CdHgBe2S4 in P3m1, (11-20) slab, 3.7 Å film; PET-OMat-S+D3(BJ) (machine-learned potential); surface energy 0.30 J/m^2
Cd2PCl in R3m, (11-20) slab, 4.3 Å film; SevenNet-l3i5 (machine-learned potential); surface energy 0.16 J/m^2
epsilon-indium(II) selenide in P-6m2; PBE+D3(BJ) (remark: doubtful: the gap is so narrow that the bands may be inverted); hole effective mass (harmonic mean over directions) 0.094 m₀; vs experimental value: InSe (γ, R3m): hole mass 0.73 m_e (in the basal plane, photoluminescence)
perovskite yttrium orthochromite, (001) slab, 10.4 Å film; PET-OMat-S (machine-learned potential) (remark: not the ground state); surface energy 1.53 J/m^2